Computed values

crystal  case  method  remark  result
an isolated pair of neutral F and Al atoms  lowest electronic state found, relative to the separate atoms  scalar-relativistic r2SCAN  not checked against measurements  interaction energy (0.1 Å apart) 8851.7 eV; interaction energy (0.125 Å apart) 6215.5 eV; interaction energy (0.15 Å apart) 4596.7 eV; interaction energy (0.2 Å apart) 2774.9 eV; interaction energy (0.25 Å apart) 1788.9 eV; interaction energy (0.3 Å apart) 1190.8 eV
pair of neutral Se and Hf atoms in vacuum  lowest state found, E(AB) − E(A) − E(B)  scalar-relativistic PBE0  not checked against measurements  interaction energy (0.8 Å apart) 494.0 eV; interaction energy (0.9 Å apart) 304.4 eV
pair of neutral O and Si atoms in vacuum  lowest state found, E(AB) − E(A) − E(B)  scalar-relativistic CCSD(T)  not checked against measurements  interaction energy (0.35 Å apart) 787.4 eV; interaction energy (0.4 Å apart) 554.4 eV; interaction energy (0.45 Å apart) 401.3 eV; interaction energy (0.5 Å apart) 298.4 eV; interaction energy (0.6 Å apart) 177.9 eV; interaction energy (0.7 Å apart) 114.3 eV
pair of neutral Na and Rb atoms in vacuum  lowest state found, E(AB) − E(A) − E(B)  scalar-relativistic ωB97M-V  not checked against measurements  interaction energy (0.5 Å apart) 859.3 eV; interaction energy (0.6 Å apart) 503.0 eV; interaction energy (0.7 Å apart) 297.0 eV; interaction energy (0.8 Å apart) 182.3 eV; interaction energy (0.9 Å apart) 118.2 eV; interaction energy (1 Å apart) 80.43 eV
pair of neutral N and Ar atoms in vacuum  lowest state found, E(AB) − E(A) − E(B)  scalar-relativistic r2SCAN  not checked against measurements  interaction energy (0.8 Å apart) 75.05 eV; interaction energy (0.9 Å apart) 43.68 eV; interaction energy (1 Å apart) 25.90 eV; interaction energy (1.1 Å apart) 15.86 eV; interaction energy (1.2 Å apart) 10.17 eV; interaction energy (1.3 Å apart) 6.938 eV
pair of neutral Zn and Kr atoms in vacuum  lowest state found, E(AB) − E(A) − E(B)  scalar-relativistic r2SCAN  not checked against measurements  interaction energy (0.6 Å apart) 976.4 eV; interaction energy (0.7 Å apart) 557.3 eV; interaction energy (0.8 Å apart) 317.3 eV; interaction energy (0.9 Å apart) 190.2 eV; interaction energy (1 Å apart) 119.6 eV; interaction energy (1.1 Å apart) 77.81 eV
isolated neutral Tl–Tl atom pair  lowest state found, E(AB) − E(A) − E(B)  scalar-relativistic ωB97M-V  not checked against measurements; lacks spin-orbit coupling, which matters here  interaction energy (1.2 Å apart) 177.4 eV; interaction energy (1.3 Å apart) 116.9 eV; interaction energy (1.4 Å apart) 76.52 eV; interaction energy (1.5 Å apart) 50.00 eV; interaction energy (1.6 Å apart) 32.64 eV; interaction energy (1.8 Å apart) 13.68 eV
pair of neutral Ca and Ga atoms in vacuum  lowest state found, E(AB) − E(A) − E(B)  scalar-relativistic PBE0  not checked against measurements  interaction energy (1.1 Å apart) 65.64 eV; interaction energy (1.2 Å apart) 44.12 eV; interaction energy (1.3 Å apart) 30.01 eV; interaction energy (1.4 Å apart) 20.76 eV; interaction energy (1.5 Å apart) 14.62 eV; interaction energy (1.6 Å apart) 10.47 eV
an isolated pair of neutral Fe and Br atoms  lowest electronic state found, relative to the separate atoms  scalar-relativistic r2SCAN  not checked against measurements  interaction energy (1.2 Å apart) 40.82 eV; interaction energy (1.3 Å apart) 24.81 eV; interaction energy (1.4 Å apart) 14.50 eV; interaction energy (1.5 Å apart) 7.765 eV; interaction energy (1.6 Å apart) 3.366 eV; interaction energy (1.8 Å apart) -1.265 eV
pair of neutral Cl and V atoms in vacuum  lowest state found, E(AB) − E(A) − E(B)  scalar-relativistic PBE0  not checked against measurements  interaction energy (1.1 Å apart) 45.82 eV; interaction energy (1.2 Å apart) 29.32 eV; interaction energy (1.3 Å apart) 18.11 eV; interaction energy (1.4 Å apart) 10.53 eV; interaction energy (1.5 Å apart) 5.384 eV; interaction energy (1.6 Å apart) 1.762 eV
pair of neutral Be and Ir atoms in vacuum  lowest state found, E(AB) − E(A) − E(B)  scalar-relativistic LDA  not checked against measurements; lacks spin-orbit coupling, which matters here  interaction energy (0.7 Å apart) 156.5 eV; interaction energy (0.8 Å apart) 91.66 eV; interaction energy (0.9 Å apart) 53.85 eV; interaction energy (1 Å apart) 31.53 eV; interaction energy (1.1 Å apart) 18.20 eV; interaction energy (1.2 Å apart) 10.21 eV
pair of neutral O and Tc atoms in vacuum  lowest state found, E(AB) − E(A) − E(B)  scalar-relativistic MP2  not checked against measurements  interaction energy (0.7 Å apart) 208.7 eV; interaction energy (0.8 Å apart) 112.8 eV; interaction energy (0.9 Å apart) 60.95 eV; interaction energy (1 Å apart) 32.16 eV; interaction energy (1.1 Å apart) 15.58 eV; interaction energy (1.2 Å apart) 5.774 eV
an isolated pair of neutral Ar and Se atoms  lowest electronic state found, relative to the separate atoms  scalar-relativistic PBE0  not checked against measurements  interaction energy (1.8 Å apart) 4.126 eV; interaction energy (2 Å apart) 2.147 eV; interaction energy (2.2 Å apart) 1.443 eV; interaction energy (2.4 Å apart) 1.022 eV; interaction energy (2.6 Å apart) 0.512 eV; interaction energy (2.8 Å apart) 0.249 eV
pair of neutral H and Br atoms in vacuum  lowest state found, E(AB) − E(A) − E(B)  scalar-relativistic MP2  not checked against measurements  interaction energy (0.05 Å apart) 6785.3 eV; interaction energy (0.07 Å apart) 4251.4 eV; interaction energy (0.1 Å apart) 2494.6 eV; interaction energy (0.125 Å apart) 1740.3 eV; interaction energy (0.15 Å apart) 1266.8 eV; interaction energy (0.2 Å apart) 724.7 eV
an isolated pair of neutral He and V atoms  lowest electronic state found, relative to the separate atoms  scalar-relativistic MP2  not checked against measurements  interaction energy (0.3 Å apart) 488.8 eV; interaction energy (0.35 Å apart) 336.1 eV; interaction energy (0.4 Å apart) 237.2 eV; interaction energy (0.45 Å apart) 171.7 eV; interaction energy (0.5 Å apart) 127.6 eV; interaction energy (0.6 Å apart) 75.30 eV
pair of neutral Se and Sb atoms in vacuum  lowest state found, E(AB) − E(A) − E(B)  scalar-relativistic MP2  not checked against measurements  interaction energy (2.2 Å apart) -2.423 eV